Simulation summary

When an In atom (bonded to 6 O at 2.06 to 2.37 Å) in underdense amorphous InGaZnO$_{4}$ of density 5.53 g/cm³ (quenched sample no. 3, free of defects) is calculated with LAK on r2SCAN geometries (remark: such values missed their lab check, which had only other elements; a learned potential made the glass), the ¹¹⁵In quadrupolar coupling constant C_Q is 140 MHz.